First-principles data

At the r2SCAN level, LaPbAlTiO6 in #129 shows a hole effective mass (harmonic mean over directions) of 0.978 m0 and an energy relative to the ordered F-43m structure of 8.971 meV per atom.
At the PET-OMat-S (machine-learned potential) level, MoAg in #166 shows a lowest optical-branch frequency at the BZ center (negative for an imaginary mode) of 89.41 cm-1.